DFT-r2SCAN predicts that the (001) surface of Mg₂Rh₃Zn (Cmmm, orthorhombic) (terminated by Mg₂Zn over 3 Rh and, on the other side, terminated by 3 Rh over Mg₂Zn) has an average surface formation energy of 1.94 J m-2 and a half the trace of the mean surface stress tensor (tensile positive) of 0.9 N/m.
DFT-r2SCAN gives the (101) surface of CePd₂As₂ (I4/mmm, tetragonal) (terminated by As over Pd) an E_vac − EF of 4.73 eV.